DFT results

Within HSE06 on r2SCAN geometries, an O atom (bonded to 3 Ga; 2.58 Å from the defect) at an O vacancy holding two H (charge +2; as one H on metal and a hydroxyl; the missing O was bonded to 3 Ga; nearest metals Ga at 1.6 Å, Ga at 2.0 Å, Ga at 2.3 Å, Zn at 3.1 Å and Ga at 3.2 Å) in amorphous Ga-Zn-O with Ga:Zn = 2:1 (remark: such values missed their lab check; a learned potential made the glass) is found to have a ¹⁷O QCC (C_Q) of 5.86 MHz.
Within r2SCAN+rVV10//rev-vdW-DF2, the reaction PtCl2(CO)2(g) + 2 SiH3CH3(g) → PtSi(s) + SiCl2(g) + 2 CO(g) + 3 H2(g) + 2 CH3(g) (remark: this method missed its lab check, putting depositions too far uphill) is found to have a reaction energy without zero-point or thermal corrections of 3.89 eV, a Gibbs reaction energy at 200 °C, all gases at 1 bar each of 0.27 eV, a Gibbs reaction energy at 300 °C, all gases at 1 bar each of -0.38 eV and a Gibbs reaction energy at 400 °C, all gases at 1 bar each of -1.04 eV.
A Zn atom (bonded to 4 O; 3.88 Å from the defect) at an O vacancy (charge 0; the missing O was bonded to 3 In and 1 Ga; nearest metals Ga at 1.6 Å, In at 1.9 Å, In at 2.4 Å, In at 2.4 Å and Ga at 3.5 Å) in amorphous 2:1:2 indium-gallium-zinc oxide was studied in r2SCAN (remark: such values missed their lab check; a learned potential made the glass), where its C_Q(⁶⁷Zn) equals 18.2 MHz and its electric field gradient asymmetry parameter equals 0.86.
Within r2SCAN + T-matrix and Boltzmann transport, a Hf-on-Ga substitution in corundum-type Ga2O3 (defect charge +1, conc. 1E20 cm-3, w/o free-carrier scattering, directional avg.) (remark: this method missed its lab check on dopants that give free carriers; the defect's scattering is probably a little low) is found to have a phonon thermal conductivity at 200 K of 21.6 W/mK, a phonon thermal conductivity at 400 K of 10.3 W/mK and a phonon thermal conductivity at 600 K of 6.97 W/mK.
Within HSE06 on r2SCAN geometries, an In atom (bonded to 6 O at 2.08 to 2.31 Å) in amorphous 2:1:1 indium-gallium-zinc oxide (pristine, quenched model 3) (remark: such values missed their lab check, which had only other elements; a learned potential made the glass) is found to have a ¹¹⁵In NQCC (C_Q) of 149 MHz.
Within ωB97M-V/C-PCM//B3LYP-D4, the aqueous reaction H9FN6Si4 (SMILES F[Si]12N[SiH]3N[SiH](N[SiH](N3)N1)N2) + H2O → H11FN6OSi4 (SMILES N[SiH]1N[SiH]2N[SiH](N1)N[Si](O)(F)N2) (pure water as a continuum only, non-dissociated solutes at 1 mol/L) (remark: checked against only a few measurements) is found to have a Gibbs free energy change for the reaction at 25 °C of -91.0 kJ/mol.
Within rev-vdW-DF2, an ordered monolayer of the thiol C8H18S (R-SH → RS* + ½ H2, R = octyl) on bare TiN(100) (3.2 molecules per nm², 2 per cell) is found to have a number of gauche torsions along the tails, Ng of 0 per cell, an average number of bonds to the surface of 1.5 per molecule and a mean bond length between adsorbate S and surface Ti of 2.54 Å.
Within DD-PBE0, F on O's site in amorphous In-Zn oxide (In:Zn = 1:1) (Fermi level at the conduction band minimum, against ½F2 and ½O2) (remark: a learned potential made the glass; not checked against measurements; some sites trap no further electrons) is found to have a standard deviation of the formation energy over sites, charge state +1 of 0.24 eV.
Within r2SCAN+rVV10, the etch step (*Si)2(*SiH)SiF + HF(g) → (*Si)2SiF2 + *SiH2 (HF breaking the Si-Si dimer bond) on H-terminated Si(100)-(2×1), one H per dimer atom (surface area of 1.18 nm² per cell) (remark: not checked against measurements) is found to have an initial-state adsorption energy E_ads (negative values indicate binding) of -0.39 eV and an energy of the product relative to the separated reactants of -1.59 eV.
A C atom (bonded to 3 H and N; one of 2 alike) of intact adsorbed SiMe3(NMe2) on clean m-ZrO2(-111) (surface concentration Γ = 0.75 nm⁻²) was studied in HSE06 ΔSCF on r2SCAN+rVV10 geometries (remark: its lab check passed, but had no case like this), where its C 1s core-level binding energy (CLBE, from the surface's pre-adsorption vacuum level, aligned to one measured peak) equals 290.71 eV.
Within HSE06, Nb3Au2 [I4/mmm] (r2SCAN structure) is found to have a (ρ₀λ)_a, constant mean free path of 11.2 ×10⁻¹⁶ Ω m², a c-axis ρ₀λ figure of merit in the constant-mean-free-path approximation of 19.6 ×10⁻¹⁶ Ω m² and a ρ×λ figure of merit (constant mean free path, from the isotropic average of the conductivity tensor) of 13.1 ×10⁻¹⁶ Ω m².
Within ωB97M-V//ωB97X-D3(BJ), gaseous OsS2 (name: osmium disulfide) (remark: the singlet is spin-contaminated, so the true gap is probably about twice this) is found to have a singlet–triplet electronic energy gap (ES − ET) of 0.24 eV.
Within HSE06-D3//r2SCAN+rVV10, H2(ads) on a-SiO2, OH site density 4.1 /nm² (not dissociated, surface concentration 0.69E14 cm-2) (remark: the same calculation in r2SCAN+rVV10 missed its lab check; one small patch, and a learned potential made the glass; the surface is metastable, as it has a lower form) is found to have an adsorption energy, defined as E(adsorbate/surface) − E(surface) − E(free adsorbate) of -0.14 eV.
Within rev-vdW-DF2//r2SCAN+rVV10, atomic H adsorbed on Ge(100)-(2×1), with one H on each dimer atom (coverage 0.78 per nm², reacted: H2 (with H from the surface, unbound)) (remark: not checked against measurements; other products may be lower) is found to have an E_ads for reactive adsorption from the gas phase (negative if exothermic) of -1.73 eV.
Within r2SCAN on r2SCAN+rVV10 geometries, a surface Ru atom (bonded to O and 9 Ru, and to O of the adsorbate; 1.1 Å below the adsorbate-free surface's top heavy atom) beside adsorbed atomic O on Ru(0001), with a quarter layer of O in hcp hollows (2×2) (coverage 0.99 per nm²) (remark: a bond of the surface opens) is found to have a Bader effective charge of ruthenium in the ground state of 0.43 e and a QTAIM charge of Ru in the presence of the core hole, including the hole's charge of 0.11 e.
Within PBE0-D3(BJ), gaseous Sc(iPrCp)3 is found to have a min. d(Sc-C) (central atom–ligand) of 2.483 Å, a longest scandium-carbon distance from centre to ligand of 2.675 Å, a partial charge on the central Sc from IAO population analysis of 1.31 e and a Bader partial charge on the Sc centre of 1.82 e.